Compound & Space group & System & Theory & Remark & Result \\
\hline
tin monoselenide & Pm-3m & with the lattice vectors of SnTe & HSE12 & - & mean density of states in a window of roughly ±0.2 eV centred on E_F 0.200 states/eV per atom; Fermi velocity averaged over the Fermi surface 5.798 10⁵ m/s \\
BaCrSe3 & Pm-3m & - & r²SCAN+SOC & not the ground state & mean density of states in a window of roughly ±0.2 eV centred on E_F 0.633 states/eV per atom; maximum spin magnetic moment on a single atom 2.914 μB; magnitude of the largest atomic orbital magnetic moment 0.015 μB \\
PbZnSTe & I-4m2 & on the lattice of PbCdSTe & r²SCAN & - & mean density of states in a window of roughly ±0.2 eV centred on E_F 0.060 states/eV per atom \\
HfZrV2N4 & R3m & - & N12 & - & mean density of states in a window of roughly ±0.2 eV centred on E_F 0.653 states/eV per atom \\
Rb3CrTe4 & I-43m & -1.5% biaxial strain in the (001) plane, other dimensions held & r²SCAN & - & mean density of states in a window of roughly ±0.2 eV centred on E_F 0.625 states/eV per atom; spin polarization around the Fermi energy 98.24 %; maximum spin magnetic moment on a single atom 2.385 μB; E_strain 1.752 meV per atom; direction-averaged in-plane stress σ_ip (positive for tension) -0.483 GPa \\
Ir3Pt4 & Imm2 & with the lattice vectors of Ir3Co4 & HSE06 & - & mean density of states in a window of roughly ±0.2 eV centred on E_F 0.815 states/eV per atom \\
WSi & P213 & - & PBEsol & - & mean density of states in a window of roughly ±0.2 eV centred on E_F 0.579 states/eV per atom; shear modulus (VRH average) 135.5 GPa; Young's modulus (Voigt–Reuss–Hill average) 344.6 GPa; elastic tensor component C11 429.5 GPa; elastic tensor component C12 162.2 GPa; elastic tensor component C44 136.8 GPa \\
PdTe5 & C2/m & under biaxial strain of +2% in the (001) plane, other dimensions fixed & PBEsol & doubtful: it relaxed to a cell whose proportions differ from the given one's by over 8% & mean density of states in a window of roughly ±0.2 eV centred on E_F 0.257 states/eV per atom; E_strain 7.527 meV per atom; direction-averaged in-plane stress σ_ip (positive for tension) 2.142 GPa \\
Pd2NiIn & P4/mmm & - & PBEsol & - & mean density of states in a window of roughly ±0.2 eV centred on E_F 0.937 states/eV per atom; Fermi velocity averaged over the Fermi surface 2.778 10⁵ m/s; spin polarization around the Fermi energy -42.88 %; shear modulus (VRH average) 57.57 GPa; Young's modulus (Voigt–Reuss–Hill average) 155.4 GPa; elastic tensor component C11 217.7 GPa \\
WMoSi3C5 & R3m & -3% biaxial strain in the (0001) plane & MN15-L & - & mean density of states in a window of roughly ±0.2 eV centred on E_F 0.360 states/eV per atom \\
CaCo2Si2 & I4/mmm & - & r²SCAN & - & mean density of states in a window of roughly ±0.2 eV centred on E_F 0.353 states/eV per atom; shear modulus (VRH average) 90.82 GPa; Young's modulus (Voigt–Reuss–Hill average) 217.5 GPa; elastic tensor component C11 255.2 GPa; elastic tensor component C12 78.97 GPa; elastic tensor component C13 65.60 GPa \\
Zr2S3 & C2/m & under uniaxial strain of -0.75% in the [100] direction & AM05 & - & mean density of states in a window of roughly ±0.2 eV centred on E_F 0.475 states/eV per atom \\